First-principles data

Compound & Space group & Theory & Result \\
\hline
β-Bi2Ti4O11 & - & HSE06 hybrid DFT & computed least direct gap 3.99 eV \\
Sr4Bi2O & I4mm & HSE06 hybrid DFT & computed least direct gap 1.62 eV \\
LaScS3 & Pnma & HSE06 hybrid DFT & computed least direct gap 2.79 eV; computed band gap with spin-orbit coupling 2.77 eV \\
Hf2N2S & Immm & r2SCAN meta-GGA & computed least direct gap 2.48 eV \\